Computed values

Task: estimate the r²SCAN result for Cs2AgIrCl6 (Fm-3m) (remark: doubtful: two programs disagree under PBEsol).
Answer: reciprocal of the direction-averaged inverse hole effective mass 2.651 m_0

Task: estimate the DFT-LDA result for ZnGeS2 (P3m1).
Answer: reciprocal of the direction-averaged inverse hole effective mass 0.700 m_0

Q: What does GGA-PBEsol give for Mg₃HfZrTiN₆ (C2)?
A: The reciprocal of the direction-averaged inverse hole effective mass is 0.447 m_0, the Hill-averaged shear modulus GH is 142.2 GPa, the Hill-averaged Young's modulus is 343.5 GPa, the maximum phonon frequency at Γ (simulation cell) is 663.2 cm⁻¹, the enthalpy of mixing ΔH_mix from the C2/m end members Mg₃HfTi₂N₆ and Mg₃HfZr₂N₆ is 10.52 meV per atom and the polycrystalline Poisson's ratio ν (Hill average) is 0.208.

Q: What does GGA-PBEsol give for CsYIn₂Br₅Cl (P1)?
A: The reciprocal of the direction-averaged inverse hole effective mass is 0.899 m_0, the Hill-averaged shear modulus GH is 1.79 GPa, the Hill-averaged Young's modulus is 5.13 GPa, the maximum phonon frequency at Γ (simulation cell) is 228.7 cm⁻¹, the enthalpy of mixing ΔH_mix from the R3 end members CsYIn₂Cl₆ and CsYIn₂Br₆ is -0.704 meV per atom and the polycrystalline Poisson's ratio ν (Hill average) is 0.435.

Q: What does GGA-PBEsol give for ordered Ga₀.₂Al₀.₈N (R3m)?
A: The reciprocal of the direction-averaged inverse hole effective mass is 0.682 m_0, the Hill-averaged shear modulus GH is 115.5 GPa, the Hill-averaged Young's modulus is 290.2 GPa, the elastic stiffness coefficient c11 is 392.1 GPa and the elastic stiffness coefficient c12 is 119.7 GPa.

Q: What does r²SCAN give for K2GeClBr3 (Immm)?
A: The reciprocal of the direction-averaged inverse hole effective mass is 0.157 m_0.

Task: estimate the GGA-PBEsol result for YBO₂Se (Cmc2₁) (remark: doubtful).
Answer: reciprocal of the direction-averaged inverse hole effective mass 0.671 m_0

Q: What does GGA-PBEsol give for Sr₆Te₄SSe (C2/m)?
A: The reciprocal of the direction-averaged inverse hole effective mass is 0.363 m_0, the Hill-averaged shear modulus GH is 24.41 GPa, the Hill-averaged Young's modulus is 60.61 GPa, the maximum phonon frequency at Γ (simulation cell) is 179.0 cm⁻¹, the enthalpy of mixing ΔH_mix from the C2/m end members Sr₆S₅Se and Sr₆Te₅Se is 22.36 meV per atom and the polycrystalline Poisson's ratio ν (Hill average) is 0.241.